Crystal & Space group & Case & Theory & Remark & Result \\
\hline
bare TiN(100) & - & N atom (bonded to 2 C) of intact adsorbed 1,2,4-triazole, coverage 0.86 per nm² & r²SCAN on r²SCAN+rVV10 geometries & - & net Bader charge of the nitrogen atom in the ground state -1.25 e \\
the reaction acac* → CH3C(O)CHC(CH2)O* + H* on Ru(0001) & - & acac: acetylacetonate & rev-vdW-DF2 & this method missed its lab check & energy barrier for the surface reaction from the adsorbed initial state 0.24 eV \\
reaction MoH2Cp2(g) + Si2Cl6(g) + 3 H2(g) → MoSi2(s) + 2 CpH(g) + 6 HCl(g) & - & - & r²SCAN+rVV10//rev-vdW-DF2 & this method missed its lab check, putting depositions too far uphill & ΔE_rxn (electronic) 3.43 eV; free energy change of the reaction at 200 °C, 1 bar of each gas 1.22 eV; free energy change of the reaction at 300 °C, 1 bar of each gas 0.75 eV; free energy change of the reaction at 400 °C, 1 bar of each gas 0.30 eV \\
cubic Al3Sc & Pm-3m & Ga on Al's site at the antiphase boundary on (111), rigid-body shift (1/2)[1-10] & r²SCAN (VASP) & not checked against measurements; no larger than its uncertainty & change in the fault energy per 1% of sites (of the Al sites, estimated for a dilute random solution) 0.3 mJ/m² \\
diamond cubic Si & - & Zn–Ge complex (Zn_Si–Ge_Si), charge 0, spin 1, about Cs symmetry, nucleus: Si with 3 Si at 2.33 to 2.35 Å and 1 Zn at 2.44 Å, 3.92 Å from the atom with the most spin, mean of 2 alike & PBEsol on HSE06 geometries & the ground state is unsure; the isotropic part lacks core polarization & isotropic hyperfine constant a(²⁹Si) -27.0 MHz; ²⁹Si anisotropic hyperfine parameter b (with A∥ = a + 2b) -9.48 MHz \\
Ir/1H-WSe2 free-standing monolayer with two adjacent top-face Se monovacancies (one Ir atom) & - & - & HSE06+rVV10 on r²SCAN+rVV10 geometries & not checked against measurements; from below, a trap on the path costs more to leave & out-of-plane diffusion barrier across the sheet from the top side, from the landing site 3.83 eV; energy barrier for penetration through the sheet from below, measured from the landing site 0.29 eV \\
gas-phase dissociation CuCp2 → CuCp + Cp & - & - & r²SCAN-D4//ωB97X-D3(BJ) & not checked against measurements & ΔE_diss(0 K) 2.45 eV \\
Ga-Zn-O in the amorphous phase (Ga:Zn at. ratio 1:2) & - & Zn atom (neighbours O at 1.89, 1.95 and 1.96 Å; nearest metal Ga at 2.94 Å; 3.89 Å from the defect) at an O vacancy (charge +1; the missing O was bonded to 1 Ga and 3 Zn; nearest metals Ga at 1.9 Å, Zn at 2.2 Å, Zn at 2.3 Å, Zn at 2.5 Å and Zn at 3.5 Å) & DFT-r2SCAN & a learned potential made the glass; it may ionize in a larger cell; this form is never the stable one in HSE06 & atomic s spin population ρ_s in the PAW sphere 0.006 electrons; l = 1 projected spin population in the atom's PAW augmentation sphere 0.002 electrons; n_d↑ − n_d↓ in the atom's PAW sphere 0.000 electrons \\